First-principles data

| Compound | Space group | System | Functional | Remark | Result |
|---|---|---|---|---|---|
| ScBi2SbS6 | P1 | - | DFT (PBEsol) | doubtful | directionally averaged hole effective mass (harmonic mean) 1.008 mₑ |
| NaAgIn2Se3Te | P1 | - | hybrid DFT (HSE06) | - | mass per unit volume 4.858 g/cm^3; mean NN distance 2.666 Å; lattice parameter a 6.378 Å; b-axis lattice constant 6.547 Å; c-axis lattice parameter 7.376 Å; average bond length from Ag to its 4 closest atoms 2.747 Å |
| YPd5Te (yttrium palladium telluride) | P4/mmm | - | vdW-DF3-opt2 | - | E_form -0.60 eV per atom |
| LaYGa2In2 intermetallic | P-3m1 | - | DFT (PBEsol) | - | density of states within about 0.2 eV of the Fermi energy 0.497 states/eV per atom; Hill-averaged shear modulus GH 32.72 GPa; Young's modulus E in the Hill approximation 82.84 GPa; elastic tensor component C11 133.3 GPa; elastic tensor component C12 38.07 GPa; elastic tensor component C13 55.56 GPa |
| Rb2Li2SnO4 (rubidium lithium tin oxide) | C2/m | - | DFT (r2SCAN) | - | directionally averaged hole effective mass (harmonic mean) 2.082 mₑ |
| CaZrGa intermetallic | P4/nmm | - | DFT (r2SCAN) | - | atomic volume 25.7 Å^3/atom |
| ZrMoZn4 intermetallic | F-43m | - | hybrid DFT (HSE06) | - | atomic volume 15.2 Å^3/atom |
| Ba2AsCl | R-3m | - | WC | - | calculated minimum direct energy gap 0.984 eV |
| MgScAuCu intermetallic | F-43m | - | DFT (PBEsol) | - | intrinsic resistivity at 300 K 15.0 micro-ohm cm |
| In6N2PAs3 | P3m1 | - | MACE-MPA-0 (machine-learned potential) | - | E_form 0.02 eV per atom |
| Cu3Ni3Sn2 intermetallic | Fmmm | +1.5% equibiaxial strain in (100) | DFT (PBEsol) | - | calculated bandgap 0.00 eV |
| Al3InS6 | R3 | - | hybrid DFT (HSE06) | - | calculated bandgap 3.15 eV |
| YRhCuSi2 (yttrium rhodium copper silicide) | I-4m2 | - | MS2 | - | atomic volume 15.9 Å^3/atom |
| Zn4SSe2Te | I-42m | uniaxially strained by -2% along [001] | BEEF-vdW | - | atomic volume 24.4 Å^3/atom |
| Mg2Cd5STe6 | R3m | +1.2% equibiaxial strain in (0001) | hybrid DFT (HSE06) | - | lowest optical phonon frequency at Γ (imaginary shown as negative) 18.10 cm^-1 |
| CuS (copper sulfide) | Fm-3m | - | PBEsol+SOC | - | density of states within about 0.4 eV of the Fermi energy 0.501 states/eV per atom |